Calculated properties

At the r2SCAN level, fcc yttrium(II) hydride shows a net magnetic moment μ of 0.00 μ_B/atom.